First-principles data

B2 Cr1 Fe1 [I41md], +1% uniaxial strain along [110]
functional: GGA-PBE
magnetization M: 0.5 μB per atom

TaNbMo2Al12 [Pmmm], +3% biaxial strain in the (001) plane, other dimensions held
functional: r²SCAN
avg. NN distance r_NN: 2.760 Å
minimum distance from Mo to its nearest neighbors: 2.694 Å
maximum first-shell Mo–neighbour separation r_max: 2.918 Å

nickel disilicide (NiSi2) [Fm-3m]
functional: r²SCAN
N(E_F): 0.268 states/eV per atom
average Fermi velocity: 6.619 10⁵ m/s
arithmetic mean of the Voigt and Reuss shear moduli: 59.53 GPa
VRH Young's modulus: 159.3 GPa
second-order elastic constant C11: 207.4 GPa
second-order elastic constant C12: 141.9 GPa

Ba1 Si2 Zr1 [Amm2]
functional: LDA+SOC
N(E_F): 0.622 states/eV per atom
average Fermi velocity: 3.206 10⁵ m/s

YNi4B [P6/mmm]
functional: GGA-PBE
largest atomic spin magnetic moment: 0.000 μ_B

ordered Ba0.5Ca0.5MgZn [Amm2], +1% biaxial strain in the (100) plane
functional: GGA-PBE
maximum first-shell Mg–neighbour separation r_max: 3.653 Å
strain along the (100) plane normal: -0.721 %

Ag1 Li3 Se2 [R-3m]
functional: PET-MAD-S 1.6 (machine-learned potential)
V/N: 18 Å3/atom

Ga1 Ge1 [P63/mmc], on the lattice of SnGe
functional: PBE+SOC
mean density of states in a window of roughly ±0.2 eV centred on E_F: 0.612 states/eV per atom
average Fermi velocity: 9.036 10⁵ m/s

Ca2ZrFeO6 [Fm-3m], on the lattice of Sr2ZrFeO6
functional: r²SCAN
mean density of states in a window of roughly ±0.2 eV centred on E_F: 0.382 states/eV per atom
spin polarization P close to the Fermi level: -99.99 %
largest atomic spin magnetic moment: 1.780 μ_B

ordered GaTe0.5Se0.5 [R3m], -1% biaxial strain in the (0001) plane
functional: MACE-MPA-0+D3(BJ) (machine-learned potential)
ΔE vs. the undeformed cell: 1.424 meV/atom
⟨σ_∥⟩ (tension positive): -0.857 GPa

Hf1 O8 Sn3 [Pm]
functional: PBE0
calculated band-gap energy: 4.5 eV

ordered Mg0.5Cd0.25Hg0.25Te [Cm], +2% biaxial strain in the (010) plane
functional: GGA-PBE
electron band mass: 0.09 m0